DFT results

Calculations on a-As4SeS5 with r²SCAN+rVV10 (remark: a learned potential made the glass; this method failed its lab check; its conductivities tend to be low) yield an AF thermal conductivity at 600 K of 0.183 W/m·K.
Calculations on amorphous germanium-tellurium (47 at.% Ge and 53 at.% Te) with r²SCAN+rVV10 (remark: a learned potential made the glass; this method failed its lab check; its conductivities tend to be low) yield an AF thermal conductivity at 100 K of 0.156 W/m·K, an AF thermal conductivity at 150 K of 0.163 W/m·K, an AF thermal conductivity at 200 K of 0.165 W/m·K, an AF thermal conductivity at 250 K of 0.167 W/m·K, an AF thermal conductivity at 400 K of 0.168 W/m·K and an AF thermal conductivity at 500 K of 0.169 W/m·K.
With r²SCAN+rVV10, we obtain for amorphous Hf94Nb6 oxide (remark: a learned potential made the glass; this method failed its lab check; its conductivities tend to be low) an AF thermal conductivity at 600 K of 1.04 W/m·K.
Calculations on a-Ti-Ta-Al-O (cation ratio Ti:Ta:Al = 49:31:20) with r²SCAN+rVV10 (remark: a learned potential made the glass; this method failed its lab check; its conductivities tend to be low) yield an AF thermal conductivity at 100 K of 0.408 W/m·K, an AF thermal conductivity at 150 K of 0.597 W/m·K, an AF thermal conductivity at 200 K of 0.740 W/m·K, an AF thermal conductivity at 250 K of 0.847 W/m·K, an AF thermal conductivity at 400 K of 1.03 W/m·K and an AF thermal conductivity at 500 K of 1.09 W/m·K.
Calculations on amorphous Hf67Ti23Nb10 oxide with r²SCAN+rVV10 (remark: a learned potential made the glass; this method failed its lab check; its conductivities tend to be low) yield an AF thermal conductivity at 600 K of 1.02 W/m·K.
Calculations on a-Si0.06B0.631C0.31:H (16 at.% H, ρ = 2.004 g/cm³) with r²SCAN+rVV10 (remark: a learned potential made the glass; this method failed its lab check; its conductivities tend to be low) yield an AF thermal conductivity at 600 K of 1.45 W/m·K.
Calculations on a-(Ti0.39Si0.37Hf0.24)O2 with r²SCAN+rVV10 (remark: a learned potential made the glass; this method failed its lab check; its conductivities tend to be low) yield an AF thermal conductivity at 600 K of 0.983 W/m·K.
With r²SCAN+rVV10, we obtain for a-Ti-Hf-Y-O (cation ratio Ti:Hf:Y = 66:19:15) (remark: a learned potential made the glass; this method failed its lab check; its conductivities tend to be low) an AF thermal conductivity at 600 K of 1.22 W/m·K.